Computed values

near-interface oxygen vacancy in a-Al2O3/a-SiO2, interface 2, depth 5.4 Å into a-Al2O3, 2 aluminum neighbors; HSE06 (remark: one site in one model; a nearby site is lower; a lower state of another sort isn't counted; includes a wider rearrangement of the stack; not converged with the cell's size; a lower structure may be missing; this method missed its lab check); Hubbard U of the defect level, U_eff, with q = +1 as the middle charge state: -1.47 eV
interstitial O in amorphous InGaZnO4 (cooled at 3 K/ps), at a site where it rests at charge 0 as a peroxide ion, with O bonded to Zn at 2.05 Å, In at 2.24 Å, In at 2.26 Å, and O bonded to In at 2.13 Å, In at 2.17 Å; DD-PBE0 (remark: a learned potential made the glass; not checked against measurements, and a related check on crystals missed; a single hole may be bound too weakly; one site in one model; includes a lasting rearrangement of the glass); correlation energy U including structural relaxation: -1.09 eV
oxygen interstitial defect in a-In-Ga-O, In/Ga = 1/5, site where the 0 charge state forms a peroxide anion, each O coordinated to two Ga, at 1.93 and 2.01 Å for one O and 1.94 and 2.18 Å for the other; r2SCAN (remark: a learned potential made the glass; not checked against measurements, and a related check on crystals missed; a single hole may be bound too weakly; one site in one model); correlation energy U including structural relaxation: -0.72 eV
interstitial H near the interface of SiO2 on Si(110), 5.2 Å into the amorphous SiO2 from interface 2, bonded to 1 O at charge +1, bonded to 1 Si at charge -1; HISS (remark: one site in one model; a lower state of another sort isn't counted; the same calculation in HSE06 missed its lab check); Hubbard U of the defect level, U_eff, with q = 0 as the middle charge state: -0.84 eV